Computed values

At the LAK level, Pt2Ag2Zn (space group I4/mmm, #139) (remark: doubtful: it includes the strain energy of another functional's geometry) shows a formation energy from the elements of -0.3 eV/atom.

According to HSE06, PtPdNi2Si2 (space group P4mm, #99) (ε_[001] = -0.8%, uniaxial) has a D(E) averaged from about 0.2 eV below to about 0.2 eV above EF of 0.100 states/eV per atom, an E_strained − E_unstrained of 0.786 meV atom⁻¹ and a tension-positive uniaxial stress of -2.361 GPa.

According to PBE0-1/3, Cd4Zn2STe5 (space group P3m1, #156) has an atomic volume of 31 A^3/atom.

At the HSEsol level, infinite-layer SrCuO2 (space group P4/mmm) (+1.5% uniaxial strain along [100]) shows an atomic volume of 13 A^3/atom.

At the rev-vdW-DF2 level, Au3BiS4 (space group I-42m, #121) shows a D(E) averaged from about 0.2 eV below to about 0.2 eV above EF of 0.665 states/eV per atom.

At the r2SCAN level, ordered Na0.5Cs0.5TaS2 (space group P-3m1, #164) shows a formation energy from the elements of -1.3 eV/atom.

According to PBEsol, YCo3B2 (space group P6/mmm, #191) has a resistivity ρ at 300 K of 14 micro-ohm cm.

At the r2SCAN+D3(BJ)-ATM level, CaO2 (space group Pna21, #33) (under biaxial strain of -3% in the (001) plane, other dimensions fixed) shows a calculated Eg of 4.3 eV.